Computed values

otherwise H-terminated Si(110), cell's unreacted Si-H bonds (8, held in place) around the step BH3(g) → BH2* + H* (at two bonded surface atoms (bare Si and bare Si)), cell area 1.3 nm² | PBEsol Born charges (remark: not checked against measurements; rough, from few k-points) | total IR int. of their str. modes (before step, out-of-plane E-field): 58 km/mol